DFT results

Formula & System & Method & Remark & Result \\
\hline
glassy Ga2O3 & O atom (bonded to 3 Ga at 1.83 to 1.99 Å) (the 2nd highest in coupling of 3 such), defect-free, quenched sample 2 & r2SCAN & such values missed their lab check; a learned potential made the glass & ¹⁷O NMR quadrupolar coupling parameter C_Q 5.65 MHz; ηQ 0.59 \\
amorphous In-Ga-O with In:Ga = 3:1 & O atom (bonded to 3 In at 2.03 to 2.10 Å), defect-free, quenched sample 4 & HSE06 on r²SCAN geometries & such values missed their lab check; a learned potential made the glass & ¹⁷O NMR quadrupolar coupling parameter C_Q 5.63 MHz \\
amorphous In-Ga-Zn-O (In:Ga:Zn = 1:1:2) & O atom (bonded to 2 In and 1 Zn; to 3 In and 1 Zn without the defect; 3.18 Å from the defect) at interstitial H (charge -1; as H on metal; nearest metals Ga at 1.6 Å, Zn at 2.1 Å, Zn at 3.0 Å, In at 3.2 Å and Zn at 3.3 Å) & LAK on r²SCAN geometries & such values missed their lab check; a learned potential made the glass; usually not the lowest form at this charge; includes a lasting rearrangement of the glass & ¹⁷O NMR quadrupolar coupling parameter C_Q 3.49 MHz \\
amorphous In-Ga-O with In:Ga = 1:2 & O atom (bonded to 2 In and 2 Ga; 3.18 Å from the defect) at an O vacancy holding one H (charge +1; as H on metal; the missing O was bonded to 1 In and 3 Ga; nearest metals Ga at 2.1 Å, Ga at 2.1 Å, In at 2.2 Å, Ga at 2.4 Å and Ga at 3.2 Å) & r2SCAN & such values missed their lab check; a learned potential made the glass & ¹⁷O NMR quadrupolar coupling parameter C_Q 2.72 MHz; ηQ 0.66 \\
amorphous In-Ga-Zn-O (In:Ga:Zn = 1:4:1) & O atom (bonded to 1 In and 2 Ga; 3.31 Å from the defect) at interstitial H (charge -1; as a hydroxyl; nearest metals Ga at 2.4 Å, Ga at 2.5 Å, Ga at 2.9 Å, In at 3.1 Å and Ga at 3.3 Å) & r2SCAN & such values missed their lab check; a learned potential made the glass; metals trap two of the electrons, and in HSE06 such forms are almost never as stable as charge +1 & ¹⁷O NMR quadrupolar coupling parameter C_Q 5.83 MHz; ηQ 0.04 \\
a-InGaZnO4 (cooling rate 3 K/ps) & O atom (bonded to 1 Ga and 2 Zn; 1.89 Å from the defect) at an O vacancy (charge +2; the missing O was bonded to 2 Ga and 1 Zn; nearest metals Ga at 1.9 Å, Zn at 1.9 Å, Ga at 2.0 Å, Zn at 3.2 Å and Zn at 3.3 Å) & r2SCAN & such values missed their lab check; a learned potential made the glass; the sign means little, as η is near 1 & ¹⁷O NMR quadrupolar coupling parameter C_Q 4.87 MHz; ηQ 0.91 \\
amorphous In-Ga-Zn oxide (In:Ga:Zn = 3:1:2) & O atom (bonded to 2 In and 2 Zn at 1.91 to 2.37 Å), defect-free, quenched sample 2 & LAK on r²SCAN geometries & such values missed their lab check; a learned potential made the glass & ¹⁷O NMR quadrupolar coupling parameter C_Q -2.29 MHz \\
amorphous In-Ga-O with In:Ga = 2:1 & O atom (bonded to 1 In and 2 Ga; 2.52 Å from the defect) at an O vacancy holding one H (charge -1; as H on metal; the missing O was bonded to 3 In and 1 Ga; nearest metals In at 1.7 Å, Ga at 2.2 Å, In at 2.2 Å, Ga at 2.5 Å and Ga at 3.5 Å) & r2SCAN & such values missed their lab check; a learned potential made the glass; metals trap two of the electrons, and in HSE06 such forms are almost never as stable as charge +1 & ¹⁷O NMR quadrupolar coupling parameter C_Q 6.66 MHz; ηQ 0.27 \\
amorphous In-Zn-O with In:Zn = 1:3 & O atom (bonded to 1 In and 3 Zn; to 1 In and 2 Zn without the defect; 2.52 Å from the defect) at interstitial H (charge -1; as H on metal; nearest metals Zn at 1.7 Å, Zn at 1.7 Å, Zn at 2.6 Å, In at 3.0 Å and Zn at 3.1 Å) & r2SCAN & such values missed their lab check; a learned potential made the glass; usually not the lowest form at this charge; includes a lasting rearrangement of the glass & ¹⁷O NMR quadrupolar coupling parameter C_Q -3.97 MHz; ηQ 0.61 \\
amorphous In-Ga-Zn-O (In:Ga:Zn = 5:1:3) & O atom (bonded to 2 In and 1 Ga; 3.44 Å from the defect) at an O vacancy holding one H (charge +1; as H on metal; the missing O was bonded to 1 Ga and 2 Zn; nearest metals Ga at 1.9 Å, Zn at 2.0 Å, Zn at 2.3 Å, In at 3.0 Å and Ga at 3.4 Å) & HSE06 on r²SCAN geometries & such values missed their lab check; a learned potential made the glass; the sign means little, as η is near 1 & ¹⁷O NMR quadrupolar coupling parameter C_Q -4.69 MHz \\
amorphous Ga-Zn-O with Ga:Zn = 2:1 & O atom (bonded to 2 Ga at 1.82 to 1.83 Å), defect-free, quenched sample 2 & r²SCAN with semicore states & such values missed their lab check; a learned potential made the glass & ¹⁷O NMR quadrupolar coupling parameter C_Q 5.57 MHz \\
amorphous In-Ga-Zn-O (In:Ga:Zn = 10:1:1) & O atom (bonded to 4 In; 2.93 Å from the defect) at an O vacancy holding one H (charge +1; as H on metal; the missing O was bonded to 4 In; nearest metals In at 2.2 Å, In at 2.2 Å, In at 2.3 Å, In at 2.3 Å and In at 3.4 Å) & r2SCAN & such values missed their lab check; a learned potential made the glass & ¹⁷O NMR quadrupolar coupling parameter C_Q 1.17 MHz; ηQ 0.44 \\